| crystal | space group | system | method | remark | result |
|---|---|---|---|---|---|
| MnCo3Al4 | P4/mmm | neutral Al vacancy (14-fold site), 32-atom cell | r2SCAN meta-GGA | doubtful: the cells may be in different spin or electronic states, so their differences needn't come from the stated change | density of states N(E) averaged over approximately E_F ± 0.4 eV 0.455 states/eV per atom; spin polarisation of the electronic states near the Fermi level 0.24 %; net spin magnetic moment per cell 12.88 μ_B |
| ordered Sc3Ga0.25Al0.75 | P4/mmm | - | r2SCAN meta-GGA | - | unit cell dimension a 4.414 angstrom; unit-cell parameter c 17.66 angstrom |
| SrNa2SeS | C2/m | - | r2SCAN meta-GGA | - | reciprocal of the direction-averaged inverse hole effective mass 0.828 m_0; ΔE_mix vs. P-3m1 SrNa2S2 and P-3m1 SrNa2Se2 6.619 meV per atom |
| NiAu4Sn10 | R-3m | (10-11) surface, 7.9 Å film | DFT (PBEsol) | - | density of states N(E) averaged over approximately E_F ± 0.2 eV 0.457 states/eV per atom |